Computed values

compound  symmetry  case  theory  remark  result
carbon (C)  Fd3̄m, cubic  Pd at a substitutional site (Pd(C)), charge state +2  HSE06 (partly with r2SCAN force constants) + T-matrix  not checked against measurements; from a small supercell, whose images affect the defect strongly  ν_res for phonon scattering 5.5 THz
amorphous In-Ga-Zn oxide (In:Ga:Zn = 5:1:3)  -  O atom (bonded to 3 In and 1 Ga at 1.86 to 2.44 Å), defect-free, quenched sample 2  HSE06 on r2SCAN geometries  such values missed their lab check; a learned potential made the glass; the sign means little, as η is near 1  ¹⁷O quadrupole coupling C_Q (eQV_zz/h) 3.22 MHz
reaction TaCl₃(NH₂)(g) + e⁻ → TaCl₃⁻(g) + NH₂(g)  -  -  PBE0-D3(BJ)//ωB97X-D3(BJ)  not checked against measurements; a ground state's spin is unsure  thermochemical threshold Eth(0 K) 2.67 eV
SiCl₄(ads) on a-Ta₂O₅, OH site density 4.7 /nm²  -  coverage 0.79 per nm², reacted: split into SiCl3 (on O) and Cl (unbound), 1 Si-Cl bond opened  r2SCAN+rVV10  not checked against measurements; one small patch, and a learned potential made the glass; the surface is metastable, as it has a lower form; other products may be lower  reactive adsorption energy from the gas (negative if exothermic) -1.79 eV
bare Ru(0001)  -  C atom (bonded to H, 2 C and Mo; one of 5 alike) of intact adsorbed Mo(C6H6)2, coverage 0.99 per nm²  RPBE ΔSCF on r2SCAN+rVV10 geometries  not checked against measurements; partly dissociated, with a bond stretched by over 18%; at best metastable, as a reacted form is lower  core-level C 1s binding-energy shift (relative to C bonded to H, 2 C and Mo in gaseous Mo(C6H6)2, after adding the adsorbate-free surface's work function) -0.45 eV
bare Mo(110)  -  reaction MoCl5 → MoCl5* (between the inhibitors) at a full inhibitor layer of 1-octanethiol (bound by OctSH → C8H17S* + ½ H2; 5.9 per nm²), less one molecule per cell,, 1.54 nm² cell, gas at 10 Pa  transition-state theory on r2SCAN+rVV10  not checked against measurements; each molecule is taken to wait as the bound ion; from a constrained structure, not a true saddle; the adsorbed precursor is ionized, so this holds only at about one per cell; the inhibitors move aside, over an unknown barrier; the reference layer relaxed to a lower form; the top may be a constrained point on the way into the layer; with estimated vibrations  kB T² d ln k/dT for the reaction from the adsorbed state at 400 °C 1.08 eV; log10(A / s⁻¹) for the reaction from the adsorbed state at 400 °C 12.2; log10[k(400 °C)/s⁻¹] for the adsorbed precursor state reacting 4.1
β-Si₃N₄(0001) surface bearing 6.0 NH₂ and 6.0 NH per nm², with adsorbed CF  -  molecular adsorption, coverage 0.67 nm⁻²  HSE06-D3//r2SCAN+rVV10  not checked against measurements; at best metastable, as a reacted form is lower in r2SCAN+rVV10  E_ads (negative for stable adsorption) -1.24 eV
aqueous-phase B–O hydrolysis of the borosilicate glass model BF₂–OSi(OH)₃ with H₃O⁺ as the acid  -  3 additional explicit H₂O, etchant at 1 mol L⁻¹, associative reaction path  ωB97M-V/SMD//B3LYP-D4  this method missed its lab check; probably too high, as the hydronium must stay beside the bond  ΔGRC relative to isolated reactants (T = 25 °C) 31.5 kJ mol⁻¹; activation free energy ΔG‡ from the isolated reactants to TS1 at 25 °C (H transfer with formation of the B-O bond) 33.4 kJ mol⁻¹; Gibbs free energy at 25 °C of adduct intermediate Int1 referenced to the infinitely separated reactants 3.8 kJ mol⁻¹; Gibbs free energy of the second intermediate (adduct) relative to the separated reactants at 25 °C 13.1 kJ mol⁻¹; relative free energy of the product complex (PC) at 25 °C, with the sum of the isolated reactants set to zero 12.9 kJ mol⁻¹
H at the Σ5 (210)[001] symmetric tilt grain boundary in bcc W  -  one solute atom per 0.90 nm²  r2SCAN  this method missed its lab check  segregation energy at the most stable site, relative to an interstitial site in bulk W (negative = favorable segregation) -1.03 eV
α-cristobalite SiO2(101) with 4.9 single silanols per nm²  -  etch step (*O)2(*S)SiF + H2O(g) → (*O)(*S)SiF(OH) + *OH (H2O breaking the Si-O back bond; S in place of one of the site's O neighbours), 1.63 nm² cell  rev-vdW-DF2//r2SCAN+rVV10  r2SCAN+rVV10 missed its lab check on barriers  energy barrier from the adsorbed state 1.78 eV; relative energy of the transition state, with the separated reactants as zero 1.18 eV; reverse activation energy 0.78 eV
diamond cubic Si  Fd-3m  Al on Si's site next to interstitial Cr, charge +1, spin 2, about Cs symmetry  DD-PBE0 on HSE06 geometries  -  summed spin population Σρ(Al) 0.01 electrons; summed spin population Σρ(Cr) 3.42 electrons; summed spin population Σρ(Si) 0.57 electrons
Ir(CH₂CHCH₂)* + O* -> Ir* + CH₂CH(CH₂)O* on iridium(111)  -  -  optB88-vdW//rev-vdW-DF2  the same calculation in rev-vdW-DF2 missed its lab check; the saddle is only one stage's, and another may be higher; DFT didn't follow the whole path  energy barrier measured from the isolated adsorbed reactants 1.67 eV
gas-phase reaction Ru(MeCp)(dmpd) + H2 → Ru(MeCp)H + Hdmpd  -  dmpd: 2,4-dimethylpentadienyl  transition-state theory on PBE0-D3(BJ)  not checked against measurements; the saddle lies below the separated products; oxidative addition wasn't searched  log10 of the effective first-order rate constant in s⁻¹ for 100 Pa of coreactant at 200 °C -17.6; log10 of the effective first-order rate constant in s⁻¹ for 100 Pa of coreactant at 300 °C -12.5; log10 of the effective first-order rate constant in s⁻¹ for 100 Pa of coreactant at 400 °C -9.3
AlTi₂C  P6₃/mmc, hexagonal  boron trapped by the carbon vacancy, B coordinated by 6 Ti  PBEsol on rescaled r2SCAN geometries  not checked against measurements  binding energy Eb between the vacancy and the B interstitial (zero-point vibrations omitted, positive if binding is favourable) 1.91 eV; zero-point-corrected vacancy binding energy E_bind of interstitial B (ZPE from r2SCAN, positive when binding is favorable) 1.87 eV
zirconium disilicide (ZrSi₂)  Cmcm, orthorhombic  off-stoichiometric, +0.2 at.% Si  RPBE + dilute-defect thermodynamics  the same calculation in r2SCAN missed its lab check on diffusion in compounds; a lower path may exist  Q_eff (E_f + Em) for diffusion via Zr vacancies, ∥ a, 300 °C 4.79 eV; effective activation energy for diffusion along a via the Si antisite-vacancy pair at 300 °C (formation + migration) 2.84 eV; effective activation energy for diffusion along a via the Zr antisite-vacancy pair at 300 °C (formation + migration) 8.09 eV; effective activation energy for divacancy-mediated diffusion along the a axis at 300 °C (formation + migration) 3.84 eV; total effective diffusion barrier (formation + migration) for Zr_i along [100] at 300 °C 7.48 eV
aqueous oxidation of the Si-Si bond of SiH-Si across the dimer of a nine-atom cage cut from Si(100) and capped with H (a cluster model of silicon) by HO2⁻  -  3 additional explicit water molecules, 1 M etchant, stepwise oxidation, alternative to the lowest pathway found  PBE0-D3(BJ)/SMD//B3LYP-D4  this method missed its lab check  effective activation Gibbs energy at 25 °C (maximum rise above the lowest preceding minimum, reactants included) 41.6 kJ mol⁻¹
zinc-blende SiGe  F4̄3m, cubic  B atom occupying a Ge lattice site (B(Ge)), an ordered alloy, charge -1, Td symmetry, local vibrational mode: the highest of 2, 3-fold degenerate  r2SCAN  -  fraction of the mode's kinetic energy localized on the defect's B atom 0.81; largest single-atom fractional contribution to the mode kinetic energy among the 4 Si neighbors 2.10 Å away from the B of the defect 0.05; mode KE fraction on one Si at 2.10 Å from defect B (2nd highest of 4 values) 0.05; fraction of the mode's kinetic energy on a Si atom 2.10 Å from the defect's B atom (3rd largest fraction among 4 such atoms) 0.05; fraction of the mode's kinetic energy on a Si atom 2.10 Å from the defect's B atom (4th largest fraction among 4 such atoms) 0.05
reactant complex (RC) for WF₆ + SiH(NH₂)₃ → WHF₅ + SiF(NH₂)₃ in the gas phase  -  singlet; second reactant: a molecular model of a hydride on nitride; surface modeled: silicon nitride  ωB97X-D3(BJ)  -  entropy minus the summed entropies of the isolated reactants, all at 1 bar and 298 K -170.4 J/(mol K); bond length d_W–N of the additional bond between the two reacting species 2.25 Å; MBO(W–N) for the additional bond between reactants 1 and 2 0.57; net charge of the first reactant fragment from Hirshfeld population analysis -0.27 e
amorphous phase of In-Ga-Zn-O with 2:1:1 cation stoichiometry  -  O atom (bonded to 2 In and 2 Zn; 2.86 Å from the defect) at an O vacancy holding one H (charge -1; as H on metal; the missing O was bonded to 1 In, 1 Ga and 2 Zn; nearest metals In at 1.8 Å, Zn at 2.0 Å, Zn at 2.3 Å, Ga at 2.7 Å and Ga at 3.5 Å)  r2SCAN  not checked against measurements; a learned potential made the glass; it may ionize in a larger cell; metals trap two of the electrons, and in HSE06 such forms are almost never as stable as charge +1; without the cell's charged background, about 0.2 eV higher per unit of positive charge; with the core hole its sign may differ  ΔEB(O 1s, initial state) with respect to the pristine-film O average -0.13 eV; O 1s BE shift (initial state only, same atom, defective minus pristine) 0.06 eV
a-InGaZnO₄ model prepared by cooling at 270 K/ps  -  Ga atom (neighbours O at 1.85, 1.86 and 1.87 Å; H at 1.57 Å; nearest metal Zn at 2.63 Å; 1.57 Å from the defect) at interstitial H (charge -1; as H on metal; nearest metals Ga at 1.6 Å, Ga at 2.0 Å, In at 2.6 Å, Zn at 3.5 Å and Zn at 3.5 Å)  r2SCAN  not checked against measurements; a learned potential made the glass; usually not the lowest form at this charge; without the cell's charged background, about 0.2 eV higher per unit of positive charge; with the core hole its sign may differ  ΔEB(Ga 1s, initial state) with respect to the pristine-film Ga average -0.08 eV; Ga 1s BE shift (initial state only, same atom, defective minus pristine) 0.17 eV
gas-phase reaction [ZnMe(SH)]2 → 2 ZnMe(SH)  -  -  CCSD(T)//PBE0-D3(BJ)  not checked against measurements  dissociation enthalpy at 298 K 76.7 kJ mol⁻¹
the aqueous cleavage of the Si-O bond of Si(OH)3-OHf(OH)3 (a cluster model of a silicate of Hf) by HF  -  3 further explicit waters, etchant at 1 mol/L, associative path  LC-ωPBE-D3(BJ)/SMD//B3LYP-D4  this method missed its lab check; includes the metal's uptake of water; the metal may hold too few waters; forms with a further bridge, which can be much lower, were left out  relative free energy of the product complex (PC) at 25 °C, with the sum of the isolated reactants set to zero -29.6 kJ mol⁻¹
dipolar dissociation (DD) channel e + C₂H₅F → H⁻ + [CH₂FCH₂]⁺ + e (gas phase, rearranged cation)  -  parent molecule: fluoroethane  ωB97M-V//ωB97X-D3(BJ)  not checked against measurements  thermochemical threshold Eth(0 K) 11.18 eV
gas-phase Pt(CH₃)₂(CO)₂ + BH₃ ligand-exchange product complex before dissociation into PtH(CH₃)(CO)₂ and BH₂CH₃  -  S = 0  ωB97X-D3(BJ)  -  Pt–C separation for the bond that undergoes scission in the reaction 3.47 Å; MBO(Pt–C) for the bond broken during the reaction 0.00; B–H separation for the bond that undergoes scission in the reaction 1.31 Å; MBO(B–H) for the bond broken during the reaction 0.62; platinum–hydrogen distance for the bond that the reaction forms 1.87 Å; Mayer bond order of the Pt–H bond formed in the reaction 0.31